DFT results

itsiite (CaBa2Si4B2O14) | r2SCAN meta-GGA | formation energy: -3.13 eV per atom
TiP2S8 (space group P-4n2) | r2SCAN+rVV10 | vibrational free energy (50 K): 51 meV/atom | vibrational free energy (100 K): 48 meV/atom | vibrational free energy (200 K): 34 meV/atom | vibrational free energy (298 K): 12 meV/atom | vibrational free energy (600 K): -96 meV/atom | vibrational free energy (1000 K): -296 meV/atom
Cr2CaO7 (space group P21, No. 4) | r2SCAN meta-GGA | elastic constant (C46): 1.4 GPa
InSiTe (space group R-3m) | HSE06 hybrid DFT | electronic permittivity: 9.14 | refractive index: 3.02 | birefringence: 0.224 | reflectance below the gap: 0.253 | electronic polarisability: 15.6 Å³ per formula unit
Ni2MgO4 (space group I41/amd, No. 141) | r2SCAN+U | mean phonon frequency (Mg): 346 cm-1 | mean phonon frequency (Ni): 307 cm-1 | mean phonon frequency (O): 463 cm-1
SnAg2TeS2 (space group Imm2, No. 44), mobile electrons | HSE06 with spin–orbit coupling | highest power factor over relaxation time (with a coefficient of at least 100 microvolt per K, 300 K): 1.4 ×10¹⁰ W/(m K² s) | highest power factor over relaxation time (with a coefficient of at least 100 microvolt per K, 600 K): 4.5 ×10¹⁰ W/(m K² s)
scheelite-type VErO4, at 600 kelvin | r2SCAN meta-GGA | lattice thermal conductivity within one 100 nm grain (a): 3.0 W/(m K) | lattice thermal conductivity within one 100 nm grain (b): 3.0 W/(m K) | lattice thermal conductivity within one 100 nm grain (c): 2.6 W/(m K)
GaReSi (space group P4/nmm, No. 129) | r2SCAN meta-GGA | vibrational free energy (50 K): 44 meV/atom | vibrational free energy (100 K): 42 meV/atom | vibrational free energy (200 K): 29 meV/atom | vibrational free energy (298 K): 7 meV/atom | vibrational free energy (600 K): -102 meV/atom | vibrational free energy (1000 K): -304 meV/atom
SrGe4O9 (space group P321, No. 150) | r2SCAN meta-GGA | largest Pockels coefficient: 0.67 pm/V | largest n3r: 3.83 pm/V | largest n3r over the permittivity along the field: 0.35 pm/V
Na2HgO2 (space group I4/mmm), holes | HSE06 with spin–orbit coupling | Seebeck coefficient at 300 K (doping 1e+18 per cm³): 720 μV/K | Seebeck coefficient at 300 K (doping 1e+19 per cm³): 523 μV/K | Seebeck coefficient at 300 K (doping 1e+20 per cm³): 333 μV/K | Seebeck coefficient at 300 K (doping 1e+21 per cm³): 173 μV/K
Na2ZnSiO4 (space group Pna21) | r2SCAN meta-GGA | powder d: 0.25 pm/V | largest d with pump and harmonic polarised alike: 0.37 pm/V | Miller ratio: 0.059 pm/V
Sc4CuYS8 (space group R3m, No. 160) | r2SCAN meta-GGA (remark: signs depend on the cell's orientation) | ions' part of the Pockels coefficient (r33): 0.71 pm/V | ions' part of the Pockels coefficient (r51): -0.55 pm/V | ions' part of the Pockels coefficient (r22): 0.52 pm/V | ions' part of the Pockels coefficient (r13): -1.15 pm/V
ordered WTe1.5Se0.5 (space group Pm, No. 6), at 300 kelvin | r2SCAN+rVV10 | median speed (heat carriers along the worst direction): 0.90 km/s | median lifetime (heat carriers along the worst direction): 110 ps
CuLaOTe (space group P4/nmm, No. 129) | r2SCAN with spin–orbit coupling | undoped conductivity over relaxation time (600 K): 1.1e-05 ×10¹⁸ per Ω m s | undoped conductivity over relaxation time (900 K): 0.0014 ×10¹⁸ per Ω m s
orthorhombic GaFeO3 (space group Pna21, No. 33) | r2SCAN+U and HSE06 | electronic permittivity: 4.61 | ionic permittivity: 12.5 | refractive index: 2.15 | birefringence: 0.070 | reflectance below the gap: 0.133 | electronic polarisability: 6.82 Å³ per formula unit
wurtzite-stannite HgCu2GeS4, at 300 kelvin | r2SCAN meta-GGA | lattice thermal conductivity (a): 2.1 W/(m K) | lattice thermal conductivity (b): 1.5 W/(m K) | lattice thermal conductivity (c): 1.6 W/(m K)
BaMg2V2O8 (space group I41/acd), at 300 K | r2SCAN meta-GGA | lattice thermal conductivity within one 100 nm grain (a): 1.9 W/(m K) | lattice thermal conductivity within one 100 nm grain (b): 1.9 W/(m K) | lattice thermal conductivity within one 100 nm grain (c): 3.3 W/(m K)
Cu2BaGeS4 (space group P3121, No. 152) | r2SCAN meta-GGA | refractive indices for light polarised (across c): 2.654 | refractive indices for light polarised (along c): 2.649
CuTbB5O10 (space group Ibam, No. 72) | r2SCAN meta-GGA | rms displacement along one axis at 0 K (Tb): 0.031 Å | rms displacement along one axis at 0 K (Cu): 0.041 Å | rms displacement along one axis at 0 K (B): 0.051 Å | rms displacement along one axis at 0 K (O): 0.056 Å
SnGaInF6 (space group P3m1, No. 156) | r2SCAN+rVV10 (remark: has imaginary modes) | most imaginary phonon frequency: -24 cm-1 | highest phonon frequency: 561 cm-1 | highest longitudinal phonon frequency at gamma: 561 cm-1
VK2As2 (space group Ibam, No. 72), at 300 kelvin | r2SCAN+rVV10 | median free path (heat carriers): 14 nm | median speed (heat carriers): 2.1 km/s | median lifetime (heat carriers): 5.8 ps
AgLaGeTe3 (space group P21/m, No. 11) | r2SCAN and r2SCAN+rVV10 | static dielectric constant: 36.7
Ba3Fe3NbSi2O14 (space group P321) | r2SCAN+U and HSE06 | strongest infrared line: 531 cm-1 | strongest infrared line's intensity: 3703 km/mol | total infrared intensity: 22025 km/mol | highest polar longitudinal frequency: 1014 cm-1
ZnPtLaCa (space group Amm2, No. 38) | PBEsol with spin–orbit coupling | superconducting temperature at other mu star (0.10): 1.7 K | superconducting temperature at other mu star (0.16): 0.66 K
ZnAgPO4 (space group P21/c, No. 14), free holes | HSE06 with spin–orbit coupling | Seebeck coefficient at 600 K (doping 1e+18 per cm³): 798 μV/K | Seebeck coefficient at 600 K (doping 1e+19 per cm³): 600 μV/K | Seebeck coefficient at 600 K (doping 1e+20 per cm³): 402 μV/K | Seebeck coefficient at 600 K (doping 1e+21 per cm³): 202 μV/K
MgSeO3·2H2O (space group P21/c, No. 14) | r2SCAN meta-GGA | highest phonon frequency: 3620 cm-1 | highest longitudinal phonon frequency at gamma: 3620 cm-1 | mean phonon frequency: 863 cm-1 | Debye temperature of the mean phonon frequency: 1655 K | widest phonon gap: 1533 cm-1 | zero point energy: 160.5 meV/atom
SrNi(CN)4·5H2O (space group C2/m) | r2SCAN+rVV10 | mean phonon frequency (Sr): 124 cm-1 | mean phonon frequency (Ni): 261 cm-1 | mean phonon frequency (C): 711 cm-1 | mean phonon frequency (O): 363 cm-1 | mean phonon frequency (N): 519 cm-1 | mean phonon frequency (H): 1655 cm-1
AgSr2SbO6 (space group P21/c, No. 14), mobile electrons | HSE06 with spin–orbit coupling | Seebeck coefficient at 900 K (doping 1e+18 per cm³): -819 μV/K | Seebeck coefficient at 900 K (doping 1e+19 per cm³): -620 μV/K | Seebeck coefficient at 900 K (doping 1e+20 per cm³): -421 μV/K | Seebeck coefficient at 900 K (doping 1e+21 per cm³): -219 μV/K
Cr2ScBiO6 (space group R3, No. 146) | r2SCAN+U and HSE06 | highest polar longitudinal frequency: 707 cm-1
W2ZrO8 (space group Pmn21, No. 31) | r2SCAN meta-GGA | cohesive energy with spin-orbit coupling: 6.60 eV/atom
Ag2BaGeS4 (space group I222, No. 23) | r2SCAN meta-GGA | largest longitudinal e: 0.01 C/m² | largest longitudinal d: 0.4 pC/N | largest shear d: 8.4 pC/N | size of hydrostatic d: 0.0 pC/N | largest longitudinal g: 3.6 mV m/N | largest thickness coupling k2: 0.0 %
ZnAg2SiTe4 (space group I-4, No. 82), at 300 kelvin | r2SCAN+rVV10 | lattice thermal conductivity (a): 1.1 W/(m K) | lattice thermal conductivity (b): 1.1 W/(m K) | lattice thermal conductivity (c): 1.0 W/(m K)